Y8SiBi3Te4 (R-3m), neutral Y vacancy (next to 3 Bi and 3 Te), 32-atom cell, from the pure elements by HSE06 (remark: doubtful: it includes the strain energy of another functional's geometry) → formation energy E_f 1.64 eV
HfSeTe (Cm), neutral Hf antisite on the Te site (site 3 of 3), 27-atom supercell, elemental reference states by optB88-vdW (remark: doubtful: it includes the strain energy of another functional's geometry) → formation energy E_f 3.74 eV